DFT results

Q: What does HSE give for brucite Mg(OH)2?
A: The calculated band gap is 6.33 eV.

Q: What does r2SCAN+rVV10 give for GdAgHg22Cd8S32 (P-42m, #111)?
A: The calculated band gap is 0.19 eV.

Q: What does r²SCAN give for GdY17Ga6O36 (Cm, #8)?
A: The calculated band gap is 4.38 eV.

Task: estimate the r²SCAN result for Mn3FeSiB4 (Immm, #71).
Answer: calculated band gap 0.00 eV

Task: estimate the r²SCAN result for W5ReC6 (P-62m).
Answer: calculated band gap 0.00 eV

Task: estimate the HSE result for BaSnO3 (P63/mmc).
Answer: calculated band gap 2.91 eV
Measurements on BaSnO3 (cubic perovskite, Pm-3m) find a band gap of 2.99 eV (single crystal, 298 K, indirect, melt-grown, undoped, optical absorption).

Task: estimate the r2SCAN+rVV10 result for NiAuGa (P4mm, #99).
Answer: calculated band gap 0.00 eV

Q: What does HSE give for full-Heusler Fe2TiGe (Fm-3m)?
A: The calculated band gap is 1.77 eV.

Task: estimate the evGW0 result for GeWSiN4 (R3m).
Answer: calculated band gap 2.56 eV

Q: What does DD-r2SCANH give for ScSF (P42/mmc, #131)?
A: The calculated band gap is 3.14 eV.

Q: What does r²SCAN give for MgHf2 (P-3m1, #164)?
A: The calculated band gap is 0.00 eV.

Q: What does HSE give for Mn3In2Cl8 (C2/m)?
A: The calculated band gap is 3.40 eV.

Task: estimate the HSE result for Li4MgZn11In20Te8Se36 (C2, #5).
Answer: calculated band gap 1.75 eV

Task: estimate the DFT-LDA result for Mg5Ag9 (Cm, #8).
Answer: calculated band gap 0.00 eV

Task: estimate the r2SCANh result for Sr16Ti6IrTaO32 (P-1).
Answer: calculated band gap 2.04 eV

Q: What does HSE give for Ca4WSb4O13 (P4/m, #83)?
A: The calculated band gap is 2.04 eV.